the reaction MoH2(cyclo[C(CH2CH2)CHCHCHCH])(EtCp)* → MoH2(EtCp)* + cyclo[C(CH2CH2)CHCHCHCH]* on Mo(110) by rev-vdW-DF2 -> Mo-C bond length in the transition state (breaking bond) 2.93 angstrom, absolute value of the transition-state imaginary frequency, frozen slab 107 cm-1, Q<sub>ads</sub>^TS (Bader, net) -1.85 e, ZPE difference between transition state and initial state -0.08 eV